Relaxed structures from a DFT study of S on C's site at the 90° Shockley partial in C (Fd-3m)

They can include metastable forms and reference structures, such as a clean host or a free molecule. Learned potentials proposed many of the starting structures, and made any amorphous part.

The defect in the dipole's cell (C575S, charge -2), relaxed in r2SCAN:
576
Lattice="12.3639 -12.4029 0.0097 13.8274 12.4029 -0.0127 0 0 10.0687" pbc="T T T"
C 12.922 -10.566 0.02
C 14.333 -10.034 0.02
C 9.895 -8.518 0.022
C 14.273 -8.49 0.015
C 11.351 -7.99 0.016
C 15.696 -7.958 0.01
C 11.334 -6.435 0.012
C 15.683 -6.433 0.008
C 12.794 -5.922 0.011
C 12.815 -4.376 0.01
C 17.137 -4.413 0.005
C 14.281 -3.869 0.008
C 18.578 -3.933 0.011
C 5.399 -3.844 0.004
C 9.894 -3.837 0.007
C 18.608 -2.417 0.012
C 22.822 -2.412 0.002
C 9.956 -2.284 0.009
C 14.35 -2.326 0.007
C 2.362 -1.814 0.018
C 11.473 -1.787 0.009
C 15.822 -1.832 0
C 2.199 -0.245 0.036
C 11.623 -0.242 0.019
C 0.713 0.265 0.02
C 4.98 0.32 0.048
C 13.108 0.261 0.007
C 13.249 1.807 0.008
C 4.831 1.896 0.009
C 8.993 1.932 0.018
C 19.253 2.228 0.014
C 14.739 2.313 0.005
C 23.791 2.33 0.019
C 10.426 2.378 0.007
C 19.273 3.815 0.011
C 10.483 3.903 0.004
C 14.814 3.858 0.004
C 11.931 4.396 0.003
C 16.301 4.362 0.004
C 20.766 4.371 0.022
C 7.634 5.949 -0.006
C 11.954 5.926 0.002
C 16.318 5.92 0.002
C 9.079 6.431 0
C 13.4 6.439 0.001
C 17.789 6.441 0.003
C 9.075 7.933 0.005
C 13.384 7.98 0
C 17.767 8.009 -0.001
C 10.5 8.462 -0.007
C 14.822 8.504 0
C 14.759 10.052 0.001
C 11.858 10.538 -0.008
C 20.038 -1.965 0.052
C 20.222 -0.483 0.189
C 8.77 0.45 0.175
C 7.27 0.462 0.844
C 6.943 1.948 1.14
C 7.659 -3.81 1.235
C 7.671 -2.23 1.205
C 15.287 0.242 1.25
C 8.323 2.479 1.249
C 5.477 4.463 1.231
C 10.747 -10.586 1.275
C 12.172 -10.049 1.276
C 12.102 -8.501 1.273
C 16.421 -8.466 1.263
C 9.123 -8 1.271
C 13.539 -7.978 1.272
C 9.139 -6.428 1.267
C 13.521 -6.436 1.269
C 17.837 -6.435 1.254
C 19.277 -5.952 1.264
C 6.176 -5.932 1.269
C 10.602 -5.909 1.27
C 14.966 -5.92 1.267
C 19.283 -4.454 1.271
C 10.62 -4.356 1.268
C 14.988 -4.387 1.267
C 6.166 -4.343 1.26
C 20.72 -3.994 1.281
C 12.101 -3.853 1.269
C 16.439 -3.888 1.265
C 20.721 -2.524 1.296
C 16.5 -2.353 1.265
C 3.131 -2.32 1.277
C 12.169 -2.309 1.27
C 22.109 -1.998 1.277
C 17.946 -1.875 1.269
C 4.589 -1.758 1.285
C 13.658 -1.804 1.266
C 9.259 -1.737 1.251
C 13.791 -0.26 1.26
C 18.062 -0.332 1.263
C 4.436 -0.196 1.345
C 9.511 -0.187 1.313
S 21.686 -0.227 1.29
C 19.467 0.124 1.332
C 24.754 0.242 1.259
C 2.894 0.295 1.308
C 10.967 0.284 1.285
C 19.86 1.647 1.292
C 21.471 1.656 1.276
C 11.097 1.833 1.27
C 15.443 1.783 1.258
C 2.712 1.858 1.272
C 12.561 2.33 1.267
C 16.973 2.273 1.26
C 4.098 2.407 1.261
C 17.031 3.832 1.26
C 12.634 3.872 1.263
C 21.497 3.944 1.26
C 8.343 3.963 1.257
C 18.532 4.332 1.268
C 9.783 4.427 1.261
C 14.101 4.379 1.262
C 9.798 5.936 1.262
C 14.125 5.924 1.26
C 18.533 5.922 1.262
C 11.236 6.44 1.26
C 15.586 6.44 1.26
C 11.225 7.965 1.26
C 15.566 7.993 1.26
C 12.651 8.49 1.258
C 17.021 8.527 1.259
C 12.597 10.03 1.256
C 14.007 10.566 1.257
C 13.863 12.139 1.257
C 7.367 -0.155 2.318
C 6.203 2.475 2.436
C 12.927 -10.565 2.536
C 14.336 -10.03 2.537
C 9.899 -8.517 2.522
C 14.275 -8.489 2.53
C 11.354 -7.989 2.528
C 15.698 -7.962 2.526
C 6.909 -6.448 2.539
C 11.336 -6.435 2.527
C 15.685 -6.434 2.524
C 8.388 -5.915 2.523
C 12.794 -5.921 2.528
C 17.124 -5.926 2.518
C 12.816 -4.376 2.526
C 17.14 -4.409 2.524
C 8.393 -4.334 2.514
C 14.281 -3.868 2.525
C 18.581 -3.926 2.528
C 5.431 -3.815 2.525
C 9.888 -3.83 2.527
C 18.615 -2.412 2.535
C 22.836 -2.418 2.537
C 9.94 -2.274 2.532
C 14.351 -2.327 2.524
C 5.388 -2.217 2.517
C 2.354 -1.816 2.532
C 11.466 -1.783 2.533
C 15.817 -1.827 2.524
C 7.017 -1.695 2.452
C 20.207 -0.484 2.51
C 15.939 -0.278 2.515
C 24.129 -0.3 2.541
C 2.194 -0.244 2.542
C 11.616 -0.24 2.547
C 17.419 0.186 2.542
C 0.721 0.266 2.53
C 13.109 0.263 2.533
C 17.655 1.732 2.543
C 13.251 1.807 2.524
C 4.806 1.946 2.527
C 8.962 1.881 2.517
C 14.742 2.312 2.52
C 23.798 2.334 2.506
C 10.412 2.356 2.525
C 19.273 3.804 2.534
C 10.475 3.892 2.52
C 14.816 3.858 2.519
C 6.199 3.97 2.472
C 11.928 4.389 2.52
C 16.304 4.362 2.518
C 20.767 4.364 2.504
C 7.629 4.458 2.508
C 11.952 5.922 2.519
C 16.321 5.923 2.517
C 7.635 5.958 2.517
C 9.081 6.437 2.525
C 13.4 6.437 2.519
C 17.796 6.447 2.518
C 9.079 7.939 2.533
C 13.384 7.978 2.518
C 17.778 8.026 2.515
C 10.507 8.459 2.528
C 14.821 8.503 2.517
C 14.758 10.05 2.517
C 11.871 10.536 2.52
C 20.043 -1.959 2.555
C 22.729 0.202 2.648
C 8.818 0.321 2.554
C 22.383 1.718 2.553
C 19.247 2.206 2.558
C 5.029 0.449 2.7
C 6.518 0.457 3.377
C 6.847 1.937 3.671
C 10.756 -10.585 3.792
C 12.176 -10.048 3.794
C 12.104 -8.501 3.789
C 16.421 -8.459 3.789
C 9.154 -8.012 3.784
C 13.54 -7.978 3.789
C 9.132 -6.442 3.782
C 13.521 -6.437 3.786
C 17.842 -6.431 3.772
C 6.174 -5.929 3.787
C 10.601 -5.92 3.785
C 14.965 -5.923 3.784
C 19.283 -5.939 3.782
C 10.616 -4.363 3.784
C 14.986 -4.392 3.783
C 19.291 -4.432 3.789
C 6.164 -4.344 3.784
C 20.729 -3.951 3.803
C 12.1 -3.857 3.785
C 16.432 -3.892 3.782
C 7.654 -3.81 3.772
C 16.493 -2.37 3.783
C 20.731 -2.444 3.82
C 3.122 -2.329 3.784
C 12.17 -2.312 3.786
C 7.663 -2.226 3.754
C 17.939 -1.865 3.786
C 22.119 -1.903 3.796
C 4.557 -1.759 3.781
C 13.657 -1.805 3.783
C 9.22 -1.737 3.811
C 18.037 -0.389 3.771
C 13.788 -0.259 3.785
C 22.045 -0.328 3.817
C 4.288 -0.188 3.843
C 15.265 0.244 3.779
C 24.797 0.242 3.791
C 2.845 0.289 3.811
C 10.917 0.291 3.819
C 20.121 1.688 3.813
C 11.088 1.833 3.789
C 15.43 1.788 3.781
C 2.708 1.863 3.789
C 12.559 2.328 3.782
C 16.951 2.285 3.78
C 21.588 2.279 3.782
C 4.099 2.424 3.788
C 8.288 2.398 3.759
C 17.023 3.838 3.778
C 21.523 3.843 3.769
C 8.326 3.926 3.766
C 12.633 3.871 3.779
C 18.527 4.338 3.78
C 9.773 4.409 3.777
C 14.101 4.377 3.778
C 5.482 4.462 3.751
C 9.793 5.926 3.78
C 14.125 5.922 3.777
C 18.531 5.924 3.778
C 11.237 6.43 3.779
C 15.585 6.437 3.776
C 11.228 7.952 3.78
C 15.565 7.99 3.775
C 12.655 8.485 3.779
C 17.017 8.522 3.774
C 12.603 10.026 3.778
C 14.016 10.565 3.78
C 13.89 12.14 3.786
C 9.365 -0.191 3.859
C 20.524 0.149 3.872
C 6.426 -0.174 4.832
C 9.908 -8.524 5.048
C 14.275 -8.488 5.049
C 11.358 -7.991 5.049
C 15.698 -7.956 5.044
C 6.914 -6.464 5.044
C 11.335 -6.438 5.045
C 15.685 -6.43 5.042
C 8.389 -5.928 5.038
C 12.794 -5.923 5.045
C 17.126 -5.923 5.034
C 12.814 -4.378 5.044
C 17.143 -4.404 5.038
C 8.396 -4.348 5.029
C 14.278 -3.87 5.042
C 18.588 -3.917 5.046
C 5.399 -3.843 5.04
C 9.892 -3.841 5.041
C 22.836 -2.43 5.042
C 5.34 -2.288 5.031
C 9.954 -2.286 5.044
C 14.345 -2.328 5.042
C 11.47 -1.788 5.043
C 15.811 -1.828 5.037
C 6.794 -1.721 4.964
C 15.933 -0.278 5.039
C 24.115 -0.291 5.043
C 17.436 0.188 4.992
C 22.662 0.184 5.039
C 13.101 0.261 5.042
C 17.658 1.732 5.02
C 13.245 1.807 5.042
C 4.832 1.897 5.043
C 19.246 2.201 5.042
C 14.735 2.314 5.039
C 23.81 2.328 5.044
C 10.426 2.378 5.041
C 6.205 2.455 4.968
C 19.263 3.799 5.035
C 10.483 3.902 5.038
C 14.813 3.859 5.038
C 6.195 3.961 5
C 20.753 4.342 5.031
C 7.628 4.449 5.021
C 11.931 4.394 5.038
C 16.3 4.363 5.037
C 11.955 5.924 5.038
C 16.318 5.92 5.036
C 7.635 5.952 5.027
C 9.078 6.438 5.039
C 13.402 6.438 5.037
C 17.788 6.44 5.036
C 9.076 7.947 5.048
C 13.386 7.977 5.037
C 17.767 8.009 5.033
C 10.506 8.457 5.034
C 14.824 8.503 5.036
C 14.763 10.05 5.039
C 11.867 10.537 5.036
C 12.93 -10.565 5.058
C 14.337 -10.032 5.056
C 18.626 -2.391 5.05
C 20.067 -1.935 5.112
C 2.365 -1.814 5.055
C 2.206 -0.244 5.077
C 11.62 -0.242 5.054
C 0.729 0.265 5.065
C 4.981 0.321 5.083
C 22.37 1.758 5.051
C 8.994 1.932 5.052
C 8.771 0.45 5.209
C 20.361 -0.469 5.358
C 7.27 0.462 5.878
C 21.903 -0.449 6.141
C 7.67 -2.23 6.239
C 6.943 1.948 6.173
C 10.753 -10.588 6.312
C 12.176 -10.05 6.313
C 12.105 -8.503 6.308
C 16.422 -8.465 6.297
C 9.143 -8.029 6.305
C 13.54 -7.979 6.306
C 9.123 -6.451 6.301
C 13.521 -6.437 6.303
C 17.838 -6.435 6.286
C 19.281 -5.953 6.294
C 6.177 -5.941 6.303
C 10.597 -5.926 6.304
C 14.966 -5.922 6.3
C 19.286 -4.454 6.301
C 10.613 -4.365 6.303
C 14.986 -4.388 6.299
C 6.167 -4.346 6.294
C 20.719 -3.969 6.332
C 12.096 -3.859 6.303
C 16.437 -3.89 6.296
C 7.658 -3.812 6.269
C 16.493 -2.355 6.293
C 3.132 -2.321 6.312
C 12.163 -2.313 6.305
C 17.942 -1.878 6.293
C 22.115 -1.945 6.292
C 4.589 -1.757 6.32
C 13.649 -1.807 6.301
C 9.258 -1.738 6.285
C 13.773 -0.26 6.304
C 18.05 -0.317 6.258
C 9.51 -0.187 6.348
C 15.25 0.241 6.292
C 24.759 0.241 6.299
C 2.9 0.295 6.345
C 10.965 0.284 6.32
C 19.887 1.684 6.34
C 11.096 1.833 6.304
C 15.429 1.786 6.296
C 2.714 1.859 6.307
C 21.534 2.214 6.3
C 12.559 2.33 6.302
C 16.962 2.28 6.292
C 4.1 2.408 6.296
C 8.323 2.479 6.282
C 17.025 3.835 6.296
C 21.487 3.814 6.293
C 12.633 3.871 6.298
C 8.343 3.963 6.29
C 18.526 4.331 6.3
C 9.782 4.426 6.294
C 14.1 4.379 6.297
C 5.478 4.463 6.264
C 9.798 5.936 6.297
C 14.125 5.923 6.296
C 18.532 5.919 6.294
C 11.237 6.438 6.296
C 15.586 6.439 6.295
C 11.226 7.961 6.296
C 15.567 7.992 6.295
C 12.652 8.488 6.295
C 17.021 8.527 6.294
C 12.597 10.028 6.293
C 14.008 10.565 6.296
C 13.868 12.137 6.301
C 20.714 -2.474 6.355
C 4.438 -0.195 6.381
C 19.52 0.148 6.432
C 7.367 -0.155 7.352
C 8.391 -4.338 7.547
C 5.389 -2.216 7.55
C 7.017 -1.695 7.486
C 15.924 -0.284 7.543
C 24.048 -0.298 7.523
C 17.386 0.184 7.511
C 22.495 0.19 7.469
C 22.332 1.757 7.536
C 6.203 2.474 7.47
C 6.199 3.969 7.506
C 7.629 4.457 7.541
C 7.635 5.955 7.549
C 17.778 8.026 7.549
C 11.852 10.542 7.545
C 12.927 -10.566 7.571
C 14.336 -10.032 7.572
C 9.9 -8.529 7.565
C 14.274 -8.491 7.565
C 11.355 -7.995 7.565
C 15.697 -7.965 7.56
C 6.914 -6.463 7.561
C 11.333 -6.441 7.562
C 15.682 -6.439 7.558
C 8.387 -5.925 7.556
C 12.793 -5.925 7.561
C 17.118 -5.936 7.55
C 12.813 -4.379 7.56
C 17.13 -4.426 7.553
C 18.569 -3.962 7.552
C 14.278 -3.872 7.558
C 5.43 -3.814 7.557
C 9.886 -3.835 7.561
C 18.584 -2.478 7.556
C 22.823 -2.411 7.559
C 9.938 -2.276 7.567
C 14.344 -2.33 7.556
C 19.969 -1.952 7.638
C 2.354 -1.816 7.567
C 11.463 -1.785 7.569
C 15.807 -1.833 7.551
C 2.196 -0.244 7.578
C 11.611 -0.241 7.586
C 0.722 0.264 7.563
C 8.817 0.321 7.589
C 13.1 0.262 7.572
C 17.645 1.736 7.568
C 13.246 1.807 7.561
C 4.807 1.946 7.562
C 8.962 1.881 7.551
C 19.242 2.225 7.596
C 14.737 2.314 7.556
C 23.795 2.317 7.55
C 10.411 2.355 7.559
C 19.259 3.809 7.577
C 10.475 3.891 7.554
C 14.814 3.86 7.555
C 20.752 4.344 7.561
C 11.927 4.388 7.555
C 16.302 4.365 7.554
C 11.952 5.921 7.554
C 16.32 5.924 7.552
C 9.08 6.435 7.557
C 13.399 6.436 7.554
C 17.795 6.447 7.552
C 9.076 7.939 7.566
C 13.383 7.977 7.552
C 10.499 8.464 7.555
C 14.821 8.502 7.552
C 14.756 10.048 7.552
C 5.03 0.449 7.735
C 19.647 -0.465 7.881
C 6.518 0.457 8.412
C 18.128 -0.452 8.64
C 21.945 -0.334 8.746
C 6.847 1.937 8.706
C 10.738 -10.589 8.826
C 12.168 -10.052 8.827
C 12.099 -8.504 8.826
C 16.419 -8.461 8.824
C 9.151 -8.012 8.826
C 13.537 -7.981 8.824
C 9.131 -6.442 8.818
C 13.519 -6.439 8.821
C 17.838 -6.437 8.807
C 6.174 -5.927 8.816
C 10.6 -5.921 8.819
C 14.963 -5.926 8.818
C 19.28 -5.949 8.816
C 10.616 -4.363 8.818
C 14.983 -4.395 8.817
C 19.284 -4.449 8.821
C 6.164 -4.344 8.809
C 20.721 -3.966 8.833
C 12.1 -3.858 8.819
C 16.428 -3.903 8.813
C 7.654 -3.81 8.804
C 20.704 -2.464 8.849
C 16.48 -2.377 8.81
C 3.121 -2.33 8.818
C 12.169 -2.313 8.821
C 7.663 -2.226 8.787
C 17.915 -1.935 8.792
C 22.082 -1.9 8.805
C 4.557 -1.76 8.815
C 13.658 -1.806 8.818
C 9.22 -1.737 8.845
C 13.79 -0.26 8.821
C 15.274 0.242 8.808
C 24.749 0.242 8.793
C 2.845 0.289 8.845
C 11.087 1.833 8.824
C 15.432 1.788 8.815
C 2.707 1.862 8.824
C 12.558 2.329 8.818
C 16.953 2.284 8.812
C 21.575 2.288 8.828
C 4.098 2.422 8.823
C 8.287 2.397 8.793
C 17.024 3.84 8.814
C 21.519 3.849 8.825
C 8.326 3.925 8.8
C 12.633 3.871 8.815
C 18.525 4.346 8.823
C 9.773 4.407 8.81
C 14.101 4.378 8.814
C 5.48 4.458 8.786
C 9.792 5.923 8.812
C 14.124 5.923 8.812
C 18.53 5.928 8.812
C 11.234 6.432 8.811
C 15.585 6.438 8.812
C 11.223 7.958 8.81
C 15.565 7.99 8.81
C 12.65 8.489 8.808
C 17.016 8.522 8.808
C 12.593 10.031 8.806
C 14.008 10.566 8.808
C 13.868 12.137 8.799
C 4.288 -0.189 8.878
C 9.364 -0.191 8.894
C 20.468 0.163 8.926
C 10.915 0.291 8.855
C 20.113 1.719 8.86
C 6.426 -0.174 9.866
C 22.686 0.197 9.919
C 6.794 -1.721 9.998
C 15.98 -0.288 10.041
C 24.097 -0.301 10.046
C 17.516 0.19 10.012
C 17.682 1.737 10.044
C 22.372 1.715 10.046
C 6.204 2.454 10.003
C 6.194 3.959 10.035
C 6.909 -6.444 10.067
C 8.39 -5.917 10.072
C 17.122 -5.928 10.069
C 8.398 -4.343 10.061
C 5.341 -2.289 10.064
C 7.627 4.447 10.056
